When LaYS2 (lanthanum yttrium sulfide) (#166) is calculated with DFT (r2SCAN), the energy of formation is -2.39 eV per atom.